{"formula": "TlLaO3", "sg": "P3m1", "xc": "DFT-r2SCAN", "net magnetic moment [μB/atom]": 0.00}
{"formula": "CuAl2Sn2As5", "sg": "C2", "xc": "DFT-r2SCAN", "net magnetic moment [μB/atom]": 0.00}
{"formula": "SrAg₂O₄", "sg": "P4₂/mmc", "xc": "DFT-r2SCAN", "net magnetic moment [μB/atom]": 0.00}
{"formula": "W₃MoAs₈Te₈", "sg": "R3m", "xc": "optB86b-vdW", "net magnetic moment [μB/atom]": 0.00}
{"formula": "La₅W₂O₁₂", "sg": "C2/m", "xc": "r2SCAN+U", "remark": "the magnetic order is undecided", "net magnetic moment [μB/atom]": 0.05}
{"formula": "WRePt2", "sg": "Pmm2", "xc": "DFT-r2SCAN", "net magnetic moment [μB/atom]": 0.00}
{"formula": "La₂ScAlO₆", "sg": "R3̄", "xc": "DFT-r2SCAN", "net magnetic moment [μB/atom]": 0.00}
{"formula": "Y₆Ni₁₆Ge₇", "sg": "Fm3̄m", "xc": "DFT-r2SCAN", "net magnetic moment [μB/atom]": 0.00}
{"formula": "Pb₄Pt₃Sn₅O₂₄", "sg": "P2", "xc": "r2SCAN+rVV10", "net magnetic moment [μB/atom]": 0.00}
{"formula": "CaMg(O₂)₂", "sg": "C2", "xc": "DFT-r2SCAN", "net magnetic moment [μB/atom]": 0.00}
{"formula": "BiTa₇O₁₉", "sg": "P6̄c2", "xc": "DFT-r2SCAN", "net magnetic moment [μB/atom]": 0.00}
{"formula": "BaSrGeO₄", "sg": "P2₁2₁2₁", "xc": "DFT-PBEsol", "net magnetic moment [μB/atom]": 0.00}